Computed values

C1 Ge3 Si2 (Imm2) by DFT-PBE => theoretical band gap 0.0 eV